Calculated properties

beta-Si3N4 [P63/m], (0001) surface, 5.8 Å film by DFT-PBEsol → E_vac − E_VBM 6.23 eV
ordered Hf0.5Zr0.5O2 [No. 7], neutral point defect Hf_i, 24-atom supercell, referenced to the pure elements by PW91 (remark: doubtful: it includes the strain energy of another functional's geometry) → defect formation energy 5.02 eV
AlAs3GaIn [No. 6] by DFT-PBEsol → volume per atom 24.6 Å³ per atom
TaZrSe4 [C2/c], Al substituting for Zr, 16.7% Al by PBE+D3(BJ) → a 12.09 angstrom, unit-cell edge length b 7.174 angstrom, cell length c 6.195 angstrom, ⟨d⟩ from the doped site to its 6 NNs 2.554 angstrom, relative change in mean atomic volume -0.196 %
zinc-blende CuCl [F-43m], (110) surface, 5.6 Å film by r²SCAN+D3(BJ) → conduction band minimum below the vacuum level 3.72 eV
TiCuAl4 [I-4m2], neutral Cu vacancy, 24-atom cell by DFT (LDA) → electronic density of states near the Fermi level (within about 0.4 eV) 0.412 states/eV per atom
lutetium disilicate (Lu2Si2O7) [No. 12] by MACE-MPA-0 (machine-learned potential) → bulk modulus B0 154 GPa
Ir3Ni2 [C2/m], (100) surface, 7.5 Å film by DFT-PBEsol → average nearest-neighbor distance ⟨dNN⟩ 2.525 angstrom, slab thickness d between the centres of the outermost atoms 6.423 angstrom, shortest interatomic distance d_min 2.518 angstrom